(110)-oriented TiO2/GeO2 superlattice in the rutile structure, alternating 1 and 3 cation planes, zero stress | GGA-PBEsol (remark: not checked against measurements) | E_form from 0.25 rutile-type TiO2 + 0.75 rutile-type GeO2: 17.4 meV per formula unit
(100)-oriented TiO2/GeO2 superlattice in the rutile structure, alternating 1 and 3 cation planes, zero stress | HSE06 on r2SCAN+rVV10 geometries (remark: not checked against measurements) | E_form from 0.25 rutile-type TiO2 + 0.75 rutile-type GeO2: 15.1 meV per formula unit